Computed values

Crystal, Case, Method, Remark, Minimum log10 ratio of the uptake rate on Cu(111) to that on HfO2 at 150 °C, Minimum log10 ratio of the uptake rate on Cu(111) to that on HfO2 at 350 °C, Upper limit of the log10 uptake-rate ratio Cu(111)/HfO2 at 150 °C, Upper limit of the log10 uptake-rate ratio Cu(111)/HfO2 at 350 °C
"pair of bare Cu(111) and, as its reference, amorphous HfO2 with 6.7 OH/nm²", "initial uptake of methoxo(methyl)bis(methylcyclopentadienyl)hafnium after the inhibitor 3-hexyne (100 Pa; a full layer wherever it stays), precursor pressure at the surface 10 Pa", transition-state theory on rev-vdW-DF2//r2SCAN+rVV10 (no better than guessing on published processes), "this method missed its lab check on sticking probabilities; first steps on ideal surfaces, not a film's selectivity; one patch of a glass that a learned potential made; the limits are for a further step that takes 1 s or no time; this approach missed its lab check on selectivity; uptake on Cu(111) is rough; uptake on HfO2 may be too low", -7.8, -5.3, 0.4, 0.3